Calculated properties

* zinc-blende GeSi (space group F-43m), Nb on Si's site: r²SCAN with HSE06 band edges (remark: unreliable, as a larger cell changes the relaxation energy greatly) Franck–Condon relaxation energy on electron trapping by the 0 charge state 0.25 eV, mean phonon energy of the q → q − 1 electron-capture transition with q = 0 25 meV
* clean (100) surface of MgO, surface Mg atom (bonded to 4 O, and to F of the adsorbate; level with the adsorbate-free surface's top heavy atom; one of 3 alike) beside reacted XeF2 (split into Xe (with no bond to the surface) and 2 × F (on Mg)), at a coverage of 0.71/nm²: HSE06 ΔSCF on r²SCAN+rVV10 geometries (remark: its lab check passed, but had no case like this; other products may be lower) ΔBE(Mg 2p3/2) vs. the substrate peak 1.16 eV
* unmodified copper (110), ordered monolayer of the carboxylic acid C5H10O2 (R-COOH → RCOO* + ½ H2, R = butyl), molecular coverage 3.72 nm⁻², 1 per periodic cell: rev-vdW-DF2 number of gauche dihedrals in the tail chains 0 per cell, mean number of adsorbate–substrate bonds 2 per molecule, mean bond length between adsorbate O and surface Cu 1.94 Å
* the (33-65) twin boundary in WC-type TaN: DFT (r2SCAN) (remark: not checked against measurements) W_sep (perfect crystal, cleaved on the boundary planes) 6.87 J/m²
* c-BN, V_{B}-C_{N}, charge 0, spin 1, about C3v symmetry, nucleus: B with 3 N at 1.55 to 1.59 Å and 1 C at 1.56 Å, 3.04 Å from the atom with the most spin, mean of 3 alike: hybrid DFT (HSE06) (remark: in a test radical the isotropic part was over 25% off the all-electron value) isotropic component of the boron-11 hyperfine interaction 1.56 MHz, A_dip(¹¹B) (A∥ = A_iso + 2A_dip) 0.55 MHz
* a bilayer of α-In2Se3-type Al2Te3 (fourfold side down) sliding from AbBcA BcCaB to AbBcA CaAbC stacking, sites lettered from the bottom, anions in capitals: rev-vdW-DF2 (remark: not checked against measurements; rough, as the gap is nearly or fully closed; sensitive to the choice of valence shells; a change to the β form may be easier than sliding) sliding barrier (out of AbBcA BcCaB stacking) 25.78 meV per unit cell, sliding barrier per area (out of AbBcA BcCaB stacking) 1.776 meV/Å², sliding barrier (out of AbBcA CaAbC stacking) 16.61 meV per unit cell
* the reaction Pt(CH3)3Cp(g) + 73/8 O2(g) → Pt(s) + 8 CO2(g) + 19/4 H2(g) + 9/4 H2O(g): optB88-vdW//rev-vdW-DF2 (remark: this method missed its lab check, putting depositions too far uphill) electronic energy change of the reaction, ΔE -37.85 eV, reaction Gibbs energy at 200 °C with all gaseous species at partial pressures of 1 bar -40.80 eV, reaction Gibbs energy at 300 °C with all gaseous species at partial pressures of 1 bar -41.30 eV, reaction Gibbs energy at 400 °C with all gaseous species at partial pressures of 1 bar -41.82 eV
* 4H-SiC (space group P63mc), F on C's site next to a vacancy of C, on the quasi-cubic site of C and the quasi-cubic site of C, net spin 1 μB at charge 0 and 0 μB at charge -1: hybrid DFT (HSE06) ΔQ (0/-1) 4.87 amu^½ Å, largest single-atom relaxation between charge states 0 and -1 0.79 Å
* interstitial Mn in organosilicate glass (SiCOH) with a CH3/Si ratio of 2/3, ground-state site in each structural model, averaged over models: HSE06 on r²SCAN geometries (remark: not checked against measurements; the glass is a bond-switching model) double donor level (2+/+) above E_v 3.68 eV, donor level (+/0) above E_v 3.72 eV
* gaseous ZnEt(OSiMe3), name: ethyl(trimethylsiloxo)zinc: binary-encounter-Bethe (BEB) theory on G0W0 levels//ωB97X-D3(BJ) (remark: not checked against measurements) Maxwellian EII rate coefficient at kT_e = 2 eV 4.6e-16 m³/s, Maxwellian EII rate coefficient at kT_e = 3 eV 4.1e-15 m³/s, Maxwellian EII rate coefficient at kT_e = 5 eV 2.9e-14 m³/s, Maxwellian EII rate coefficient at kT_e = 10 eV 1.6e-13 m³/s
* EtSH adsorbed on α-cristobalite SiO2(101) with 4.9 Cl per nm², coverage 0.61 per nm², intact: r²SCAN+rVV10 (remark: not checked against measurements) adsorption energy E_ads (negative = exothermic) -0.29 eV
* the gas-phase abstraction Sc(N(CH3)2)3 + CH3 → Sc(CH3NCH2)(N(CH3)2)2 + CH4: ωB97X-D3(BJ) ΔS‡ (298 K, 1 bar, doublet path, vs. separated reactants) -132.9 J/(mol K), ZPE contribution to ΔH‡ relative to the separated reactants on the doublet surface 0.2 kJ/mol
* Mg-doped m-HfO₂ (space group P21/c), 3.12 cat.% Mg, with 1.56% compensating and 3.12% uncompensated vacancies on the O sites, stress-free, Hf₃₁MgO₆₁ SQS supercell, one configuration: DFT (LDA) (remark: not checked against measurements) mean static k value at fixed strain 17.5, ⟨ε_∞⟩ 5.37, lowest eigenvalue of the clamped static dielectric tensor 14.6, intermediate principal component of the static permittivity tensor (clamped) 18.1, largest principal low-frequency dielectric constant, clamped (fixed strain) 19.9
* bixbyite Y₂O₃, point defect Sc_{Y}, ground-state structure at each charge state q: hybrid DFT (HSE06) (remark: the supercell may bias an open shell's anisotropy; not checked against measurements) CTL (+1/0) referenced to the valence band edge, cell volume changed hydrostatically by -1.5% 0.234 eV, CTL (+1/0) referenced to the valence band edge, cell volume changed hydrostatically by +1.5% 0.285 eV, thermodynamic transition level +1/0 above the valence band edge for -2% biaxial strain on (001), in the most stable defect orientation 0.305 eV, thermodynamic transition level (+1/0) relative to the valence band maximum, uniaxial stress along [110] giving -1% strain, energetically preferred orientation 0.266 eV, thermodynamic transition level (+1/0) relative to the valence band maximum, uniaxial stress along [110] giving +1% strain, energetically preferred orientation 0.268 eV
* (111) surface of germanium with every outermost atom terminated by a single hydrogen atom, etch step Cl2(g) → Cl (on a further Ge) + Cl (on the site's neighbour Ge), with the surface's Ge-Ge and Ge-Ge parted, and Ge-H formed (the first reaction of Cl2 near the Ge-Ge back bond of (*Ge)3GeH), cell area 1.25 nm²: transition-state theory on RPBE//r²SCAN+rVV10 (remark: r2SCAN+rVV10 missed its lab check on barriers; a lower path may exist; another bond may react more easily) base-10 logarithm of the reaction rate in s⁻¹ per unoccupied site, starting from the gaseous reactant at 1 Torr and 25 °C -9.1, base-10 logarithm of the reaction rate in s⁻¹ per unoccupied site, starting from the gaseous reactant at 1 Torr and 250 °C -4.1, base-10 logarithm of the reaction rate in s⁻¹ per unoccupied site, starting from the gaseous reactant at 1 Torr and 600 °C -1.3
* barium-doped Hf₀.₅Zr₀.₅O₂ in the polar Pca2_1 phase, Ba on 3.12% of cation sites with compensating V_O on 1.56% of O sites, +2% biaxial strain relative to the polar phase's (111) plane, lowest-energy orientation for this phase, one Zr₁₆Hf₁₅BaO₆₃ SQS cell: DFT (PBEsol) (remark: not checked against measurements) shortest pseudocubic lattice parameter 5.081 Å, median of the three pseudocubic lattice parameters 5.113 Å, longest pseudocubic lattice constant 5.307 Å
* bixbyite In₂O₃, V_{In}-Mg_{In}, on In bonded to 6 O at 2.18 Å on average and In bonded to 6 O at 2.19 Å on average, magnetization 2 μB per cell at charge 0 and 1 μB per cell at charge -1: DD-r²SCAN ΔQ (0/-1) 4.57 amu^½ Å, largest single-atom relaxation between charge states 0 and -1 0.62 Å
* monoclinic HfO₂ (space group No. 14), Sn_{Hf}-Ba_{Hf}, ground-state structure at each charge state q: DFT (r2SCAN) (remark: not checked against measurements) double acceptor level (−/2−) above E_v 1.11 eV, rate of change with pressure of E_T − E_V for the (-1/-2) level 14 meV/GPa, linear pressure coefficient of E_CBM − ε(-1/-2) -9 meV/GPa
* amorphous InGaZnO₄ with a low mass density of 5.53 g cm⁻³, O atom (neighbours Zn at 1.96 Å (which has 4 O), Zn at 2.14 Å (4 O), In at 2.14 Å (6 O), In at 2.21 Å (3 O); 2.95 Å from the defect) at an O vacancy (charge 0; the missing O was bonded to 2 In and 1 Zn; nearest metals In at 1.6 Å, In at 1.9 Å, Zn at 3.4 Å, Zn at 3.4 Å and Zn at 3.5 Å), 1 eV broadening applied, energy calibrant: measured ZnO peak: r²SCAN with half a core hole (remark: not checked against measurements; a learned potential made the glass) absolute height of the 1st of 2 peaks in the oxygen K-edge absorption spectrum 1.20 Mb, O K-edge XANES peak height (absolute cross section, 2nd of 2 peaks) 1.00 Mb
* H₂* → 2 H* on Cl-precovered Ru(0001) (6.9 Cl/nm²), supercell area of 1.02 nm²: optB88-vdW//rev-vdW-DF2 (remark: the same calculation in rev-vdW-DF2 missed its lab check on clean surfaces' barriers) forward barrier E_a,fwd, referenced to the adsorbed reactant 0.25 eV, activation barrier for the back reaction starting from separately adsorbed products 0.63 eV
* stibnite Sb2S3 (space group Pnma), interstitial O: DD-RSH-CAM (remark: a lower state may be missing; this method missed its lab check) transition level (4+/0) above E_v 0.53 eV, transition level (4+/0) below E_c 1.28 eV, transition level (0/2−) above E_v 0.82 eV, transition level (0/2−) below E_c 0.99 eV
* amorphous Ga-Zn-O with Ga:Zn = 1:5, Zn atom (bonded to 4 O at 1.87 to 2.04 Å), pristine, quenched model 5: DFT (r2SCAN) (remark: such values missed their lab check; a learned potential made the glass) ⁶⁷Zn quadrupolar coupling constant C_Q 26.8 MHz, electric field gradient asymmetry parameter 0.65
* amorphous Al2O3 on amorphous SiO2, added O atom (bonded to 2 Si at 1.66 to 1.98 Å and 1 Al at 1.91 Å; 0.4 Å into the amorphous SiO2 from the interface) at interstitial O (charge -2; 0.4 Å into the amorphous SiO2 from the interface) in a stack: r²SCAN ΔSCF on HSE06 geometries (remark: atoms' shifts narrowly missed their lab check; one small model of the interface; includes a wider rearrangement of the stack; atoms move off their sites; a lower structure may be missing; includes this model's interface dipole; not converged with the cell's size) ΔE_B(O 1s) referenced to the average line position inside the a-Al₂O₃ layer without the defect -0.85 eV
* amorphous Ga-Zn oxide (Ga:Zn = 1:2), 13 O atoms (those within 4 Å of the defect) at an O vacancy (charge 0; the missing O was bonded to 2 Ga and 1 Zn; nearest metals Zn at 1.5 Å, Ga at 1.9 Å, Ga at 2.4 Å, Zn at 3.2 Å and Zn at 3.4 Å): DFT (r2SCAN) (remark: not checked against measurements; a learned potential made the glass) average initial-state O 1s core-level binding energy shift relative to the same atoms in the defect-free structure 0.00 eV